At the PBE level, ordered Ge₀.₅Si₀.₅O₂ (Cmmm, #65) shows a shear modulus (VRH average) of 157.2 GPa and a VRH-averaged elastic modulus E of 386.1 GPa. At the PBE level, PdNiSi2 (P21) (+1% biaxial strain in the (010) plane) shows a volume per atom of 13.1 Å³/atom.